Computed values

| compound | symmetry | system | theory | remark | energy of formation [eV] |
|---|---|---|---|---|---|
| orthorhombic SnAlCu$_{6}$ | Pmm2, no. 25 | neutral V$_\text{Cu}$ defect (site 1 of 4), 32-atom cell, from the pure elements | PET-OMAD-S (machine-learned potential) | - | 0.67 |
| zinc-blende gallium(III) antimonide | F$\bar{4}$3m, no. 216 | neutral V$_\text{Sb}$ defect, 32-atom cell, Sb-rich | PW91 | doubtful: it includes the strain energy of another functional's geometry | 2.16 |